Compound & System & Functional & Remark & Result \\
\hline
free pair of neutral niobium and osmium atoms & lowest electronic state found, spin-unrestricted & scalar-relativistic MP2 & unlike r2SCAN's & Nα − Nβ at R = 0.8 Å 1; Nα − Nβ at R = 2 Å 3 \\
Ru(0001) under a methylated silica monolayer that faces it with 4 methyl groups per Si8O12 cell & a model of a low-k dielectric & r²SCAN & not checked against measurements; an idealized interface & W_adh 0.043 J m-2 \\